Simulation summary

Compound	Space group	Case	Method	Remark	²⁵Mg isotropic hyperfine coupling constant [MHz]	Axial component b of the ²⁵Mg hyperfine tensor (A$_{∥}$ = A$_{iso}$ + 2b) [MHz]
beta-Ga2O3	C2/m	In on Ga's site next to Mg on Ga's site, charge 0, spin 1/2, on the Ga site with 6 O at a mean 2.00 Å and the Ga site with 6 O at a mean 2.00 Å, about C1 symmetry, nucleus: Mg with 6 O at 1.97 to 2.16 Å, part of the defect, 2.13 Å from the atom with the most spin	r2SCAN on HSE06 geometries	the isotropic part lacks core polarization	2.01	-0.18
periclase (MgO)	-	aluminum substituting for magnesium next to a vacancy on the magnesium sublattice, charge 0, spin 1/2, about Cs symmetry, nucleus: Mg with 6 O at 2.00 to 2.22 Å, 2.22 Å from the atom with the most spin	HSE06	HSE06, which gave the structure, may spread the hole too far; its structure isn't quite that of the measured centre; the isotropic part lacks core polarization	5.48	-0.85